compound  symmetry  case  theory  remark  result
hexagonal BaRh2In (10-10) surface  P63/mmc, No. 194  8.0 Å thick layer  PBEsol+DMFT  -  largest paramagnetic-state d-shell local moment at long times 0.136 μB; largest instantaneous d-electron local moment 1.153 μB; quasiparticle mass renormalisation 1.197
tetragonal RuIr5  P4/mmm, No. 123  -  PBEsol+DMFT  -  largest paramagnetic-state d-shell local moment at long times 0.111 μB; largest instantaneous d-electron local moment 1.586 μB; quasiparticle mass renormalisation 1.039
cotunnite-type manganese(II) fluoride (001) surface  -  6.9 Å thick layer  PBEsol+DMFT  not the ground state  largest paramagnetic-state d-shell local moment at long times 4.923 μB; largest instantaneous d-electron local moment 4.930 μB
monoclinic NaLa2RuO6  P21/c, No. 14  -  PBEsol+DMFT  not the ground state  largest paramagnetic-state d-shell local moment at long times 2.361 μB; largest instantaneous d-electron local moment 2.675 μB
tetragonal V4CrMn3  P4/mmm, No. 123  -  PBEsol+DMFT  -  largest paramagnetic-state d-shell local moment at long times 0.256 μB; largest instantaneous d-electron local moment 1.940 μB
cubic HfMn  Fd-3m, No. 227  Ta dopant on a Hf site (Ta_Hf), 1/12 substitution  PBEsol+DMFT  doubtful: the result may owe much to the strain of another method's geometry  largest paramagnetic-state d-shell local moment at long times 1.603 μB; largest instantaneous d-electron local moment 2.596 μB
monoclinic CoMn2S4  C2/m, No. 12  -  PBEsol+DMFT  not the ground state  largest paramagnetic-state d-shell local moment at long times 1.335 μB; largest instantaneous d-electron local moment 2.280 μB; quasiparticle mass renormalisation 2.798
trigonal NaSrRhF6  P312, No. 149  -  PBEsol+DMFT  -  largest paramagnetic-state d-shell local moment at long times 0.000 μB; largest instantaneous d-electron local moment 0.780 μB
MgIrNiGa  F-43m  -  PBEsol+DMFT  -  largest paramagnetic-state d-shell local moment at long times 0.091 μB; largest instantaneous d-electron local moment 0.935 μB
AlVO4  P2/c  -  PBEsol+DMFT  -  largest paramagnetic-state d-shell local moment at long times 0.000 μB; largest instantaneous d-electron local moment 1.439 μB
Fe5Al8  I-43m  Ga substituting for Al (12-fold site), 1 in 16  PBEsol+DMFT  -  largest paramagnetic-state d-shell local moment at long times 1.429 μB; largest instantaneous d-electron local moment 2.105 μB
MnCo3  P-6m2  (11-20) surface, 3.7 Å film  PBEsol+DMFT  -  largest paramagnetic-state d-shell local moment at long times 3.959 μB; largest instantaneous d-electron local moment 4.042 μB
geikielite (MgTiO3)  R-3  Rh substituting for Ti, 1 in 8  PBEsol+DMFT  -  largest paramagnetic-state d-shell local moment at long times 0.811 μB; largest instantaneous d-electron local moment 1.405 μB
tetragonal manganese selenide (MnSe)  I-4m2, No. 119  -  PBEsol+DMFT  -  largest paramagnetic-state d-shell local moment at long times 4.746 μB; largest instantaneous d-electron local moment 4.772 μB
orthorhombic HMnNiO3  Cmc21, No. 36  neutral interstitial Li atom (Li_i), 24-atom supercell  PBEsol+DMFT  -  largest paramagnetic-state d-shell local moment at long times 4.734 μB; largest instantaneous d-electron local moment 4.759 μB
marcasite-type nickel diselenide (100) surface  Pnnm, No. 58  4.8 Å thick layer  PBEsol+DMFT  -  largest paramagnetic-state d-shell local moment at long times 0.370 μB; largest instantaneous d-electron local moment 1.059 μB; quasiparticle mass renormalisation 1.781
β-TaRu  -  -  PBEsol+DMFT  -  largest paramagnetic-state d-shell local moment at long times 0.243 μB; largest instantaneous d-electron local moment 1.516 μB; quasiparticle mass renormalisation 1.170
NiCuAg5Zn  Pmmm  -  PBEsol+DMFT  -  largest paramagnetic-state d-shell local moment at long times 0.369 μB; largest instantaneous d-electron local moment 0.977 μB; quasiparticle mass renormalisation 1.769
sodalite-type tetracalcium trialuminate  -  Ti dopant on a Ca site (Ti_Ca), 1/8 substitution  PBEsol+DMFT  -  largest paramagnetic-state d-shell local moment at long times 1.967 μB; largest instantaneous d-electron local moment 2.060 μB
tetragonal TaNbW2  P4mm, No. 99  -  PBEsol+DMFT  -  largest paramagnetic-state d-shell local moment at long times 0.041 μB; largest instantaneous d-electron local moment 1.716 μB; quasiparticle mass renormalisation 1.026
rhombohedral V2ZnN (11-20) surface  R-3m, No. 166  4.3 Å thick layer  PBEsol+DMFT  -  largest paramagnetic-state d-shell local moment at long times 0.287 μB; largest instantaneous d-electron local moment 1.870 μB; quasiparticle mass renormalisation 1.316
tetragonal IrCo2Al (110) surface  P4/mmm, No. 123  7.4 Å thick layer  PBEsol+DMFT  -  largest paramagnetic-state d-shell local moment at long times 0.628 μB; largest instantaneous d-electron local moment 1.555 μB; quasiparticle mass renormalisation 1.651
Ta3FeCo7Sn  R3m  -  PBEsol+DMFT  -  largest paramagnetic-state d-shell local moment at long times 0.933 μB; largest instantaneous d-electron local moment 1.964 μB; quasiparticle mass renormalisation 1.571
L10 VIr  P4/mmm  Ni substituting for V, 1 in 16  PBEsol+DMFT  -  largest paramagnetic-state d-shell local moment at long times 0.695 μB; largest instantaneous d-electron local moment 1.914 μB
B2 ZrCo  Pm-3m  (110) surface, 11.1 Å film  PBEsol+DMFT  not the ground state  largest paramagnetic-state d-shell local moment at long times 0.481 μB; largest instantaneous d-electron local moment 1.523 μB; quasiparticle mass renormalisation 1.542
tetragonal Ca2SrFeO6  I4/m, No. 87  -  PBEsol+DMFT  -  largest paramagnetic-state d-shell local moment at long times 2.812 μB; largest instantaneous d-electron local moment 3.088 μB
cubic VMnRuZn  F-43m, No. 216  -  PBEsol+DMFT  -  largest paramagnetic-state d-shell local moment at long times 2.123 μB; largest instantaneous d-electron local moment 2.759 μB
hexagonal chromium dinitride (CrN2)  P-6m2, No. 187  (11-20)-oriented surface, 9.4 Å thick layer  PBEsol+DMFT  -  largest paramagnetic-state d-shell local moment at long times 2.887 μB; largest instantaneous d-electron local moment 3.220 μB
tetragonal FePt2Ga (100) surface  I4/mmm, No. 139  5.8 Å thick layer  PBEsol+DMFT  -  largest paramagnetic-state d-shell local moment at long times 2.868 μB; largest instantaneous d-electron local moment 2.974 μB
TaRhCo4  F-43m  Ni substituting for Co, 1 in 16  PBEsol+DMFT  -  largest paramagnetic-state d-shell local moment at long times 0.617 μB; largest instantaneous d-electron local moment 1.556 μB
cubic ScIrCoIn  F-43m, No. 216  -  PBEsol+DMFT  -  largest paramagnetic-state d-shell local moment at long times 0.311 μB; largest instantaneous d-electron local moment 1.462 μB; quasiparticle mass renormalisation 1.610
trigonal V3CoNi2Si3  P3m1, No. 156  -  PBEsol+DMFT  -  largest paramagnetic-state d-shell local moment at long times 1.010 μB; largest instantaneous d-electron local moment 2.169 μB